DFT results

Task: estimate the r²SCAN+rVV10 result for a two-dimensional (2D) nanosheet of HfSe8SnTa2 in P2/m, #10 (1 monolayer).
Answer: average DOS within approximately ±0.2 eV of the Fermi level 0.213 states/eV per atom

Q: What does GGA-PBEsol give for Bi4ClI3Se4 in Pm, #6?
A: The E_f is -0.5 eV atom⁻¹.

Task: estimate the WC result for the (100) surface of ScPd5Ag2 in I4/mmm (6.0 Å film) (remark: doubtful).
Answer: average DOS within approximately ±0.2 eV of the Fermi level 0.434 states/eV per atom

Task: estimate the r²SCAN result for a neutral Cd antisite on the Zn site (Cd_Zn) (next to 4 S) in Cd2S3SeZn2 in P3m1, #156 (32 atoms/cell).
Answer: computed largest E_g near the Fermi energy 1.701 eV and computed ε(lowest unoccupied) − ε(highest occupied) 1.701 eV

Task: estimate the DFT-LDA result for a substitutional Cl impurity at the S site (Cl_S) in In6SSe5 in P3m1, #156 (site fraction 1/4) (remark: doubtful: it includes the strain energy of another functional's geometry).
Answer: energy of substitution 0.5 eV

Q: What does BEEF-vdW give for a film, in (100) orientation, of AgCuW (thickness ≈ 11 Å, Ni substituted for the outermost Ag)?
A: The average DOS within approximately ±0.2 eV of the Fermi level is 0.655 states/eV per atom.

Q: What does r²SCAN give for a substitutional Pd impurity at the Ni site (Pd_Ni) in Ni6SnY12 in Im-3, #204 (site fraction 1/12)?
A: The average DOS within approximately ±0.4 eV of the Fermi level is 0.791 states/eV per atom.

Task: estimate the PET-OMat-S (machine-learned potential) result for Ru2CoCu in P-6m2 (remark: without LO-TO splitting).
Answer: ω_max(Γ) 283 cm⁻¹

Q: What does r²SCAN+rVV10 give for a substitutional Mn impurity at the Si site (Mn_Si) in Nb3Si2 in P4/mbm, #127 (site fraction 1/12)?
A: The average DOS within approximately ±0.4 eV of the Fermi level is 0.516 states/eV per atom, the near-E_F spin polarization is -11.05 %, the net spin magnetization integrated over the cell is 2.442 μ_B and the largest on-site spin moment is 2.961 μ_B.

Task: estimate the r²SCAN+rVV10 result for AlAs3BGa(010) in Cm, #8 (9.4 Å thick).
Answer: E_vac − E_CBM 4.4 eV

Q: What does HLE17 give for BaF6GaNa in P312, #149?
A: The computed largest E_g near the Fermi energy is 7.893 eV and the computed ε(lowest unoccupied) − ε(highest occupied) is 7.893 eV.

Q: What does GGA-PBEsol give for a (110) film of Ti2FeIn (about 8 Å thick (on the ordered crystal's own axes), with Al for the outermost In)?
A: The average DOS within approximately ±0.2 eV of the Fermi level is 0.975 states/eV per atom.

Task: estimate the r²SCAN result for a (11-20) slab of VO (vanadium monoxide) in R-3m, #166 (9.2 Å thick) (remark: doubtful).
Answer: work function 3.4 eV

Q: What does HSE give for Cu2Ti in P6/mmm, #191?
A: The average DOS within approximately ±0.2 eV of the Fermi level is 0.546 states/eV per atom and the ⟨v_F⟩ is 5.316 10⁵ m/s.

Task: estimate the GGA-PBEsol result for a substitutional Se impurity at the I site (Se_I) (4-fold site) in BaI2 (barium iodide) in P31m, #157 (site fraction 1/18).
Answer: net spin magnetization integrated over the cell 1 μ_B and largest on-site spin moment 0.264 μ_B

Q: What does GGA-PBEsol give for Hf4ZrTi3O4 in Cm?
A: The E_f is -1.8 eV atom⁻¹.

Task: estimate the HSE result for Fe4GaTi5(101) in P4/mmm, #123 (8.6 Å thick).
Answer: computed E_g 0.0 eV

Q: What does GGA-PBEsol give for a neutral vacant Co site (Va_Co) (site 3 of 4) in Co6MoTi in Pmm2, #25 (32-atom supercell, elemental reference states)?
A: The formation energy E_f is 1.9 eV.

Q: What does DFT-LDA give for BeO2 in Pa-3?
A: The computed E_g is 4.3 eV.

Task: estimate the r²SCAN+SOC result for a sheet of MgSnGe2O6 in R3 (3 layers) (remark: doubtful).
Answer: E_vac − E_CBM 2.9 eV

Q: What does r²SCAN+SOC give for a substitutional Ge impurity at the Si site (Ge_Si) (site 1 of 2) in C5NbSi2Ti2 in P3m1, #156 (site fraction 1/8)?
A: The average DOS within approximately ±0.4 eV of the Fermi level is 0.307 states/eV per atom.

Task: estimate the r²SCAN result for Mg3LaY2Zn6In3 in C2.
Answer: E_f -0.4 eV atom⁻¹

Task: estimate the PET-OMat-S (machine-learned potential) result for a neutral Hf antisite on the vanadium site (Hf_V) in C3HfTa2V in R3m, #160 (28-atom supercell, elemental reference states).
Answer: formation energy E_f -0.4 eV

Q: What does r²SCAN give for Mo6Ta5W(001) in Immm, #71 (20.3 Å thick)?
A: The computed E_g is 0.0 eV.